Calculated properties

With r2SCAN, we obtain for the (11-20) surface of MnFePdNi [P3m1] (3.8 Å film) an average DOS within approximately ±0.2 eV of the Fermi level of 0.685 states/eV per atom, a spin polarisation near the Fermi level of -60.56 % and a largest on-site spin moment of 4.133 μ_B.